Computed values

Calculations on ordered Sn0.0625Si0.4375Ge0.5 in No. 25 with B3LYP yield a calculated max. energy gap near EF of 1.432 eV and a calculated E_LUMO − E_HOMO of 1.432 eV. With DD-r2SCANH, we obtain for a neutral vacant Al site (site 2 of 4) in In2Al4P5Sb in No. 8 (36-atom simulation cell) (remark: doubtful) a calculated max. energy gap near EF of 0.721 eV.